At the r2SCAN+D3(BJ) level, a neutral Sn interstitial in HfSn3S8 [Cm] (24-atom cell) shows a largest shift of a host atom of 0.446 Å.
According to PBEsol, H_i⁰ in ScCu3In2O6 [C2/m, #12] (36-atom host supercell) has a largest shift of a host atom of 0.191 Å.
At the PBEsol level, F_i⁰ in GeSi5 [P3m1, #156] (24-atom host supercell) shows a largest shift of a host atom of 0.031 Å.
At the PBEsol level, H_i⁰ in SnSiGeO6 [P1, #1] (27-atom host supercell) shows a largest shift of a host atom of 0.395 Å.
According to rev-vdW-DF2, Nb_i⁰ in NbWTe4 [P-6m2, #187] (24-atom host supercell) has a largest shift of a host atom of 1.780 Å.
According to PBE+D3(BJ), F_i⁰ in 2H-tungsten diselenide [P63/mmc, #194] (24-atom host supercell) has a largest shift of a host atom of 0.977 Å.
According to PBEsol, O_i⁰ in carbon (C) [I41/amd, #141] ((001)-oriented, in-plane biaxial strain of -1%, supercell size 32 atoms) has a largest shift of a host atom of 0.400 Å.
At the PBE level, Zn_i⁰ in zinc silicon nitride (ZnSiN2) [P3m1, #156] (36-atom host supercell) shows a largest shift of a host atom of 1.163 Å.